First-principles data

B1 Li1 Y1 [Cmcm]; r2SCAN; formation enthalpy: -0.29 eV atom⁻¹
Mo3 Si3 W2 [Ibam]; r2SCAN; spectral width of the hyperbolic region: 0.00 eV; C* (CIE L*C*h): 3; lightness L*: 78; a* (CIE 1976 L*a*b*): 3; b* (yellowness/blueness): -2; minimum plasma energy over polarizations: 3.37 eV